Computed values

AlCu2ScO4 [P-3m1], at the lattice parameters of ScCu2GaO4 / PBE / lowest optical-branch frequency at the BZ center (negative for an imaginary mode): 66.16 1/cm / ε∞ (isotropic average): 5.580 / directionally averaged long-wavelength refractive index: 2.362 / linear birefringence (e-ray index minus o-ray index): -0.200
CuOsYLu [F-43m] / PBE / lowest optical-branch frequency at the BZ center (negative for an imaginary mode): 105.6 1/cm
HgLi6Cl8 [Fm-3m] / PBE / lowest optical-branch frequency at the BZ center (negative for an imaginary mode): 57.93 1/cm
hexagonal ZnTe [P6_3mc], under uniaxial strain of -3% in the [0001] direction, other dimensions fixed / PBE / lowest optical-branch frequency at the BZ center (negative for an imaginary mode): 40.33 1/cm
Mg2PBr [P3m1], (0001) in-plane biaxial strain of -1.2% / PBE / lowest optical-branch frequency at the BZ center (negative for an imaginary mode): 68.37 1/cm
Ga2In2AsSb3 [Pm] / MACE-MPA-0 (machine-learned potential) / lowest optical-branch frequency at the BZ center (negative for an imaginary mode): 35.31 1/cm
AlGaS3 [R3c] / PET-OMat-S (machine-learned potential) / lowest optical-branch frequency at the BZ center (negative for an imaginary mode): 99.56 1/cm
Co4Mn3WP4 [Pm] / SevenNet-0 (machine-learned potential) / lowest optical-branch frequency at the BZ center (negative for an imaginary mode): 51.83 1/cm
α-V2O5 [Pmmn], at 0.5 GPa / r²SCAN+D3(BJ)-ATM / lowest optical-branch frequency at the BZ center (negative for an imaginary mode): 63.76 1/cm / ε∞ (isotropic average): 5.210 / directionally averaged long-wavelength refractive index: 2.283; vs experiment: V2O5 (Pmmn) at ambient pressure: electronic permittivity 4, refractive index 2.42
B1 AgCl, (111) in-plane biaxial strain of +2.4% / r²SCAN / lowest optical-branch frequency at the BZ center (negative for an imaginary mode): 108.2 1/cm
FeZr2 [I4/mcm], under uniaxial strain of +1.5% in the [100] direction, other dimensions fixed / PET-OMat-S (machine-learned potential) / lowest optical-branch frequency at the BZ center (negative for an imaginary mode): 79.55 1/cm
TaHfSi2 [Pmmm] / PET-MAD-S 1.6 (machine-learned potential) / lowest optical-branch frequency at the BZ center (negative for an imaginary mode): -123.8 1/cm
rock salt SiC [Fm-3m], (001) in-plane biaxial strain of +3% / GFN1-xTB (tight binding) / lowest optical-branch frequency at the BZ center (negative for an imaginary mode): -133.1 1/cm
Ag5CuSn2 [Pm] / PET-OMat-S (machine-learned potential) / lowest optical-branch frequency at the BZ center (negative for an imaginary mode): 33.60 1/cm
CuAgO [Cmme], under 5 GPa / PBEsol / lowest optical-branch frequency at the BZ center (negative for an imaginary mode): 19.02 1/cm
Mo2AlCuS8 [P2] / PET-MAD-S 1.6 (machine-learned potential) / lowest optical-branch frequency at the BZ center (negative for an imaginary mode): 60.91 1/cm
B3SbN2As2 [P3m1] / GFN1-xTB (tight binding) / lowest optical-branch frequency at the BZ center (negative for an imaginary mode): 48.69 1/cm
CdO [F-43m], under biaxial strain of +2% in the (110) plane, other dimensions fixed / PBEsol / lowest optical-branch frequency at the BZ center (negative for an imaginary mode): 306.2 1/cm
CdGeTi2O6 [R3] / r²SCAN / lowest optical-branch frequency at the BZ center (negative for an imaginary mode): 113.4 1/cm
Mg2SiO4 [P-3m1], uniaxial strain ε = +1% along [0001] / MACE-MPA-0 (machine-learned potential) / lowest optical-branch frequency at the BZ center (negative for an imaginary mode): 135.5 1/cm
Sn3Ge4Se7 [C2/m] / PET-OMat-S (machine-learned potential) / lowest optical-branch frequency at the BZ center (negative for an imaginary mode): -81.50 1/cm
rutile-type VF2 / MACE-MPA-0 (machine-learned potential) / lowest optical-branch frequency at the BZ center (negative for an imaginary mode): 67.62 1/cm
fluorite HfH2 [Fm-3m] / PBEsol / lowest optical-branch frequency at the BZ center (negative for an imaginary mode): 1115 1/cm
CoRhLu2C2 [Pmmm] / MACE-MPA-0 (machine-learned potential) / lowest optical-branch frequency at the BZ center (negative for an imaginary mode): 24.15 1/cm